Simulation summary

FeNiP2 (P21/m) by DFT (PBEsol) -> magnetic moment per atom 0.00 μB per atom
BaZnTiO4 (P1) by DFT (r2SCAN) -> magnetic moment per atom 0.00 μB per atom
Ba3F4Na2Po2 (I4/mmm) by r²SCAN+rVV10 -> magnetic moment per atom 0.00 μB per atom
Cu3InPt4 (Im-3m) by DFT (r2SCAN) -> magnetic moment per atom 0.00 μB per atom
AlB2Sc2 (P63/mmc) by r²SCAN+rVV10 -> magnetic moment per atom 0.00 μB per atom
Al3AuLa (I4mm) by DFT (r2SCAN) -> magnetic moment per atom 0.00 μB per atom
C6CaLi2P (P3m1) by r²SCAN+rVV10 -> magnetic moment per atom 0.00 μB per atom
AsGa3Se2 (P3m1) by r²SCAN+D4 -> magnetic moment per atom 0.00 μB per atom
AuCsK (Pnma) by DFT (r2SCAN) -> magnetic moment per atom 0.00 μB per atom
LaCH (C2/m) by DFT (r2SCAN) -> magnetic moment per atom 0.00 μB per atom
CdI8Pb3 (R-3m) by r²SCAN+rVV10 -> magnetic moment per atom 0.00 μB per atom
TaTeW (P4/nmm) by r²SCAN+rVV10 -> magnetic moment per atom 0.00 μB per atom
zinc bromide (ZnBr2) (P3121) by DFT (r2SCAN) -> magnetic moment per atom 0.00 μB per atom
FeInNa2O4 (Pmm2) by DFT (r2SCAN) -> magnetic moment per atom 0.00 μB per atom
Cu2MgHfSe4 (Pm) by DFT (r2SCAN) -> magnetic moment per atom 0.00 μB per atom
Pb4MgIn2O8 (P-1) by DFT (r2SCAN) -> magnetic moment per atom 0.00 μB per atom